At the rVV10 level, ZrSe₂ (#194) shows a density ρ of 5.272 g/cm³, a mean distance to the closest neighbouring atom of 2.749 Å, a cell length a of 3.742 Å, a length of lattice vector c of 12.94 Å and an average of the 6 shortest interatomic distances from the Zr site of 2.749 Å. When ZrSe2 (hexagonal, P-3m1) is measured, the density is 5.48 g/cm³.
According to GGA-PBE, Mg5Cd3S8 (P222) has a calculated lowest direct band-gap energy E_dir of 2.418 eV.
At the r²SCAN level, MoSi2-type Pd₂Hf (+2.4% (001) biaxial strain) shows a min. optical phonon freq. at Γ (imag. as negative) of 121.9 cm-1.
According to GFN1-xTB (tight binding), Al5PAs4 (I-4m2) has a B0 of 68 GPa.